Simulation summary

According to HSE06 on r²SCAN geometries, an O atom (bonded to 2 In and 2 Ga; 2.40 Å from the defect) at an O vacancy with one H 2.7 Å away (charge -1; as H on metal; the missing O was bonded to 1 In and 2 Ga; the metals nearest to the vacant site are Ga at 0.8 Å, In at 2.3 Å, Ga at 2.8 Å, Ga at 3.2 Å and Ga at 3.5 Å) in amorphous indium gallium oxide with an atomic In:Ga ratio of 1:2 (remark: such values missed their lab check; a learned potential made the glass; metals trap two of the electrons, and in HSE06 such forms are almost never as stable as charge +1) has a ¹⁷O quadrupole coupling C_Q (eQV_zz/h) of 2.51 MHz.
According to r²SCAN+rVV10 with HSE06 band edges, Feᵢ in cristobalite-like GeSe₂ in I4̄2d (under the most favourable growth conditions for the dopant, Δμ_Fe = -0.36 eV relative to the elemental phase) (remark: a lower state may be missing; not checked against measurements) has a formation energy in the +2 charge state with the Fermi level at the valence band maximum of -0.83 eV, a formation energy in the +1 charge state with the Fermi level at the valence band maximum of -0.14 eV, a formation energy in the 0 charge state with the Fermi level at the valence band maximum of 1.99 eV, a formation energy in the -1 charge state with the Fermi level at the valence band maximum of 3.45 eV, a formation energy in the -3 charge state with the Fermi level at the valence band maximum of 8.13 eV and a formation energy in the -4 charge state with the Fermi level at the valence band maximum of 10.29 eV.
According to r²SCAN+rVV10, the InP(110) surface carrying 8.2 adsorbed nitrogen atoms per nm², with no adsorbates beforehand (cell area 1.47 nm²) (remark: a rebuilt layer, which a real surface needn't reach; this coverage is unstable against its neighbours, or a lower structure was missed) has a ⟨d(In–P)⟩ of the intact back bonds before modification for surface In bonded to 1 of the added N atoms of 2.543 angstrom and a mean interatomic distance along intact In–P back bonds in the modified surface, for surface In binding 1 added N of 2.554 angstrom.
According to CCSD(T)//ωB97X-D3(BJ), the gas-phase dissociative ionization e⁻ + AgCl(PMe3) → AgCl⁺ + PMe3 + 2 e⁻ (remark: not checked against measurements) has a thermodynamic threshold (T = 0 K) of 11.85 eV.
According to r²SCAN+rVV10, the band of the symmetric Si-Cl stretch of Cl bonded to Si (mixed with the motion of the slab's own bonds; skeletal bend at Al bonded to six O; one mode per cell) at the reacting site after the step O-H* + Si(nPr)Cl3 → O-Si(nPr)Cl2* + HCl on hydroxylated α-Al₂O₃(0001) surface with 15.3 bridging OH groups per nm² (simulation cell of 1.4 nm²) (remark: such values missed their lab check in r2SCAN+rVV10; the product may have lower forms; less sure, as it couples to atoms that were held) has a harmonic frequency of 437 cm⁻¹ and a harmonic band position after H → D exchange of 439 cm⁻¹.
At the DD-r²SCAN level, Wᵢ in monoclinic HfO₂ in P2₁/c (spin state with total moment 0 μB for defect charge +6 and 1 μB for defect charge +5) (remark: an unsure charge correction) shows a charge-state transition level (+6/+5) referenced to the VBM of 1.29 eV and a charge-state transition level (+6/+5) under the CBM of 5.29 eV.
At the HSE level, the S_Ge-Fᵢ complex in Ge-I (at the measured lattice, charge +1, C3v symmetry, local vibrational mode: the only one, mainly a stretch of Ge-F) (remark: the cell may be too small) shows an ω_harm (64-site cell, 1 k-point) of 457 cm⁻¹.
At the r²SCAN level, In₂O₃ in Ia3̄ (cubic bixbyite under relaxed (011)[100] shear) shows a stored elastic energy under 21% shear deformation of 112.0 meV atom⁻¹, a stored elastic energy under 22.8% shear deformation of 129.9 meV atom⁻¹, a stored elastic energy under 24.5% shear deformation of 148.6 meV atom⁻¹ and a stored elastic energy under 28% shear deformation of 185.9 meV atom⁻¹.
At the r²SCAN level, the F-43m InP host with lead incorporated at 3.12% of the indium lattice positions (6.1×10²⁰ cm⁻³) (ordered neutral dopants, r2SCAN+rVV10 lattice parameters of the pristine host, spin-orbit coupling neglected) (remark: not checked against measurements; a negative gap means that bands overlap; its carriers are neither clearly free nor bound) shows a calculated E_LUMO − E_HOMO of the doped cell over the sampled k-points of -0.245 eV.
According to r²SCAN on HSE06 geometries, the Mg_Ga-V_P complex in zinc-blende GaP (charge -1, spin 1/2, about Cs symmetry, nucleus: Ga with 3 P at 2.38 to 2.41 Å, with the most spin) has a spin density integrated over the atom's Voronoi cell of 0.368 electrons.
According to r²SCAN+rVV10, F₂ on the fluorinated anatase TiO₂(101) surface, terminal F 5.2 nm⁻², bridging F 5.2 nm⁻² (molecular adsorbate, areal density 0.86 nm⁻²) (remark: not checked against measurements; at best metastable, as a reacted form is lower in r2SCAN+rVV10) has an electronic adsorption energy ΔE_ads, exothermic negative of -0.16 eV.
According to r²SCAN+rVV10, the etch step *NbCl3 + *Cl → NbCl4(g) (the Nb is an adatom, and takes Cl from the terrace) on Nb(110) at a terrace loading of 3.3 Cl/nm² (cell area 1.23 nm²) (remark: the saddle may be that of another motion) has a niobium-chlorine distance in the transition-state geometry, for the bond that forms of 3.96 angstrom and an ω_imag at the TS, lower bound on its absolute value of 85 cm⁻¹.
According to r²SCAN+rVV10, zinc blende GaN with Be on 4.17% of the cation sites and Ti on 4.17% of the cation sites (stress-free, one quasi-random Ga44Be2Ti2N48 cell) has a N effective coordination number of 4.0 and an average bond length of N of 1.936 angstrom.
At the r²SCAN level, the C_O-Nb_Zr complex in monoclinic O₂Zr (charge state +3, 3-fold coordinated O site, C1 symmetry) shows an average distance between the defect C atom and 2 neighboring O atoms of 1.487 angstrom and a net μ_spin of 0 μB.
According to r²SCAN+rVV10, P42/nmc tetragonal ZrO₂:C (3.12% of anion sites) with charge-compensating V_O (3.12% of O sites) (no applied stress or strain, modeled with a Zr₃₂C₂O₆₀ cell) has a mean Born effective charge on Zr atoms of 5.40 e, a mean Born effective charge on O atoms of -2.76 e and a mean Born effective charge on C atoms of -3.62 e.
At the optB88-vdW//rev-vdW-DF2 level, the reaction Al(CH3)3* → Al(CH3)2* + CH3* on Al-terminated θ-CuAl2(001) precovered with 2.2 dmap per nm² (1.83 nm² cell, dmap: 1-dimethylamino-2-propoxide) (remark: this method puts whole depositions too far uphill; the surface itself rearranges) shows a surface reaction energy ΔE, each adsorbate in its own cell of 0.19 eV.